DFT results

samarium molybdenum oxide Sm7Mo7O30 in P-1 by r2SCAN+U -> volume per atom 12.8 Å^3/atom